Computed values

crystal; symmetry; case; functional; remark; E − E(P63 ordering) [meV per atom]
SnSiO4; P312; P312 order with 12% unlike pairs; vdW-DF; doubtful: it includes the strain energy of another functional's geometry; -4.192